Simulation summary

diamond cubic silicon, (C<sub>Si</sub> + Zn<sub>Si</sub>) complex, charge -1, spin 1/2, about Cs symmetry, nucleus: Si with 4 Si at 2.36 to 2.38 Å, 2.37 Å from the atom with the most spin, mean of 2 alike
functional: r2SCAN on HSE06 geometries
integrated spin magnetization in the atom's Voronoi volume: 0.045 electrons

antipolar orthorhombic (Pbca) HfO<sub>2</sub> doped with 3.12 cat.% Ca, charge-compensated by oxygen vacancies on 1.56% of the O sites, in-plane cell vectors of the polar phase's (111) plane scaled by +2% biaxial strain, own orientation of lowest energy, one special quasi-random Hf<sub>31</sub>CaO<sub>63</sub> cell
functional: DFT (LDA)
remark: not checked against measurements
energy difference from the polar Pca2_1 film, E − E<sub>film</sub>(Pca2_1): -6.2 meV per formula unit

Si(ads) on Ru(10-11)
functional: r2SCAN+rVV10//rev-vdW-DF2
remark: the same calculation in rev-vdW-DF2 missed its lab check
formation energy ΔE<sub>f</sub> with respect to gaseous SiH<sub>4</sub> and H<sub>2</sub>: -2.22 eV

gas-phase reaction Lu(OiPr)3 → Lu(OiPr)2 + OiPr
functional: ωB97M(2)//PBE0-D3(BJ)
remark: not checked against measurements
BDE_298: 441.0 kJ mol⁻¹